Simulation summary

In experiments on unstrained CaSiO3 (α, pseudowollastonite, C2/c), the density is 2.905 g/cm³. At the r2SCAN level, two-layer pseudowollastonite (calcium metasilicate) (biaxial ε<sub>∥</sub> = +1%, (001) plane) shows an a of 11.92 Å, a b-axis length of 6.914 Å, a length of lattice vector c of 10.44 Å, a density ρ of 2.890 g/cm3, an average nearest-neighbour interatomic distance of 1.745 Å and a shortest bond length from O to its first coordination sphere of 1.586 Å. At the PBEsol level, ZnMoN2 (space group P63mc) (+1% biaxial strain in the (10-10) plane) shows a density of states N(E) averaged over approximately E<sub>F</sub> ± 0.2 eV of 0.042 states/eV per atom, an E<sub>strained</sub> − E<sub>unstrained</sub> of 3.744 meV/atom and an avg. in-plane stress (+ = tension) of 5.649 GPa.